Simulation summary

cadmium hexafluorozirconate in Fm-3m, at 16 GPa by LDA → average high-frequency dielectric constant 2.204, orientationally averaged refractive index in the long-wavelength limit 1.485, linear birefringence (e-ray index minus o-ray index) 0.000
Lu2 Mg1 O4 in Imma by BEEF-vdW → me* 0.37 m₀
Ge4SF6 in R3 by HSE06+D3(BJ) (remark: without LO-TO splitting) → highest-frequency Γ mode without LO–TO splitting 539 cm^-1
C2 Hf1 Sb2 Sc3 in P3m1 by r2SCAN → calculated band gap 0.00 eV
Cu1 Hf1 In1 in Immm by r2SCAN → D(E) averaged from about 0.2 eV below to about 0.2 eV above EF 0.676 states/eV per atom, Drude plasma energy ħω_p averaged over directions 4.422 eV, orientationally averaged ρλ figure of merit 11.77 10⁻¹⁶ Ω m²
Ti1 V1 Zn4 in P4/mmm by HSEsol+SOC → calculated band gap 0.00 eV
Al2 Cu1 Pt1 in Cmmm by HSEsol → calculated band gap 0.00 eV
As4 Cd1 Pb2 Zn1 in I-4, on the lattice of CdZnPb2Sb4 by PET-OMAD-S (machine-learned potential) (remark: without LO-TO splitting) → highest-frequency Γ mode without LO–TO splitting 153 cm^-1
HgSb2F8 in C2/m by r2SCAN (remark: doubtful: two programs disagree under PBEsol) → lattice parameter along the a axis 10.01 angstrom
spinel MgV2O4, +2% biaxial strain in the (001) plane by PBEsol+DMFT (remark: not the ground state) → largest screened d-shell local moment in the paramagnetic phase 1.919 μ_B, maximum equal-time d-shell moment 2.139 μ_B
Mg1 Sn1 in P-6m2 by r2SCAN → V/N 24.1 Å³ per atom
Ti2GeC in R3m by PBEsol → D(E) averaged from about 0.2 eV below to about 0.2 eV above EF 0.456 states/eV per atom, avg. Fermi velocity vF 4.330 10⁵ m/s
Ir1 Na1 Te2 in P-3m1 by HSE06 → V/N 25.1 Å³ per atom
Pt3 Si2 Zr1 in P6/mmm by r2SCAN → minimum optical phonon frequency ω_min at the Γ point (imaginary modes negative) -72.66 cm^-1
Br2 Cl4 Cs2 Si1 in I4/mmm by MS-PBEl → me* 0.78 m₀
ordered TiP0.25Sb0.75 in Cmmm by r2SCAN → minimum optical phonon frequency ω_min at the Γ point (imaginary modes negative) 49.97 cm^-1
Be1 Cd1 P4 Si2 in I-4 by PET-MAD-S 1.6 (machine-learned potential) → B0 85 GPa
MgTl2ZnF6 in Fm-3m by HSE06 → calculated band gap 5.15 eV
Al1 O4 Rb1 Si1 in I-4 by PBEsol → me* 0.48 m₀
Al7 As6 P1 in R3m by PBEsol → me* 0.32 m₀
hexagonal Na3P in P63/mmc by TPSSh → calculated band gap 1.02 eV
ordered In0.2Ga0.8Sb in R3m, at 6 GPa by r2SCAN → minimum optical phonon frequency ω_min at the Γ point (imaginary modes negative) 25.11 cm^-1
Au1 F1 Ra1 S1 in P4/nmm by HSE06 → V/N 22.2 Å³ per atom
Ag1 Zn1 Zr6 in Pm-3 by r2SCAN → D(E) averaged from about 0.2 eV below to about 0.2 eV above EF 1.117 states/eV per atom